formula  symmetry  case  functional  work function [eV]
EuUI6  C2/c  (001) surface, ending in 3 I over EuU  r2SCAN+rVV10  5.51
ZnFeSc2C  P4/mmm  (110) surface plane, terminated by a half layer of Sc, with FeZnC beneath  r2SCAN  2.83
B2 AuY  Pm-3m  (111) surface plane, Au-terminated, with Y beneath  r2SCAN  3.50
V12CrSi3  Pmmm  (001) surface, ending in V over V2Si  r2SCAN  3.43
HfMo2  Fd-3m  (111) surface, ending in half a plane of Hf over 3 Mo  r2SCAN  3.76
AlHf4Si4  C2/m  (11-2) surface plane, terminated by a half layer of Al, with Si beneath  r2SCAN  4.27
V6SiSb  Pm-3  (110) surface, ending in V over V and 2 V  r2SCAN  3.74
TaMnP  Pnma  (100) surface, ending in Ta over Ta  r2SCAN  4.29
Sc2Nb3Ge4  Pnma  (100) surface, ending in 2 Sc over Ge  r2SCAN  3.51
HfV2  I4122  (101) surface, ending in Hf over V  r2SCAN  3.70
TaNb3Ru4  P4/mmm  (100) surface, ending in half a plane of Ru over TaNb3  r2SCAN  4.04
MnMo5Ta6  Immm  (011) surface plane, terminated by a half layer of Mn, with Ta beneath  r2SCAN  3.89